At the HSE06 hybrid DFT level, a Ga vacancy holding 3 added H near the Al₂SiO₅-on-GaN(0001) interface (3.5 Å into the GaN from interface 1, the Ga face, (0001), of GaN against Al2SiO5) (remark: one site in one model; the defect moves or rebonds away from this site; includes a wider rearrangement of the stack; not checked against measurements) shows a binding energy (positive if bound) relative to 3 separate atoms of interstitial H 5.1 Å into the GaN (Fermi level at mid-gap of GaN) of 9.03 eV.